Within PBEsol, Lu4Ba3O9 [R32] (under biaxial strain of -1% in the (0001) plane) is found to have a lowest zone-centre optic mode frequency (negative when imaginary) of 10.17 1/cm, a direction-averaged optical dielectric constant of 4.442, an orientationally averaged refractive index in the long-wavelength limit of 2.108 and a refractive index difference ne − no of 0.058.
HgZnS2 [Pmn21] (under biaxial strain of +1.5% in the (001) plane) was studied in r2SCAN, where its lowest zone-centre optic mode frequency (negative when imaginary) equals 17.97 1/cm.
AsTe2 [C2/m] ([001]–[010] shear strain: +4.5%) was studied in r2SCAN, where its lowest zone-centre optic mode frequency (negative when imaginary) equals 38.35 1/cm.
Within r2SCAN, Ni2Al [I4/mmm] is found to have a lowest zone-centre optic mode frequency (negative when imaginary) of 205.1 1/cm.